formula	space group	system	method	net atomic charge of Rh from Bader analysis, defect charge state +1 [e]	net atomic charge of Rh from Bader analysis, defect charge state 0 [e]	net atomic charge of Rh from Bader analysis, defect charge state -1 [e]
rutile germanium(IV) oxide	#136	germanium-site rhodium	r²SCAN	1.90	1.74	1.48